Computed values

According to RPBE//r2SCAN+rVV10, the reaction N-H* + As(NMe2)3 → N-As(NMe2)2* + HNMe2 (first ligand exchange) on β-Si3N4(0001) with 6.0 NH2 and 6.0 NH per nm² (1.50 nm² cell) (remark: r2SCAN+rVV10 missed its lab check on barriers) has a ΔE‡ relative to the adsorbed reactants of 1.49 eV, a saddle-point energy relative to the reactant asymptote of 2.00 eV and a reverse barrier height measured from the adsorbed product state of -0.02 eV.
At the HSE06 (relaxed in HSE06) level, H_i defect in amorphous Sn-Zn oxide, cation ratio Sn:Zn = 1:1 (mean value over the sites) (remark: a learned potential made the glass; not checked against measurements; only 5 of 18 sites gave a value; in r2SCAN it would probably ionise first at most sites; a larger cell would probably lower r2SCAN's barrier at some sites) shows a lowest activation energy for one-step transfer of H from metal to oxygen forming OH, charge -1 of 0.77 eV.
According to r2SCAN, He bound to the Sc vacancy in AlSc (space group Pm-3m) (helium with 8 Al and 6 Sc in its coordination shell) has a shortest He-Al interatomic distance of 2.72 angstrom, a shortest He-Sc interatomic distance of 3.45 angstrom and a He–vacancy distance (vacancy on the nearest ideal Sc site) of 0.00 angstrom.
According to r2SCAN+rVV10, one NO molecule in low-k organosilicate glass (SiCOH) with a 1:1 CH3:Si ratio (Si22C22O33H66 supercell) (site of lowest insertion energy in one supercell, nearest atom of the unperturbed glass 2.64 Å from its center, tightest contact N–H 2.49 Å, thermal motion neglected) (remark: the glass is a bond-switching model; the search can miss sites where the gas takes an electron or reacts) has a guest harm. vib. freq. (highest, glass fixed) of 1980 cm^-1, a rigid-host harmonic frequency ω of guest mode 2 (in descending order of frequency) of 130 cm^-1, a 3rd highest harmonic frequency of the guest (host atoms fixed) of 90 cm^-1, a 4th highest guest harmonic frequency in the frozen-host approximation of 70 cm^-1, a 5th highest guest harmonic frequency in the frozen-host approximation of 60 cm^-1 and a 6th highest guest harmonic frequency in the frozen-host approximation of 40 cm^-1.